First-principles data

[HSE06] tetragonal BaMgAl in I4/mmm, +2% uniaxial strain along [110], other dimensions held (remark: without LO-TO splitting): highest phonon wavenumber at q = 0 (without LO–TO splitting) = 278 1/cm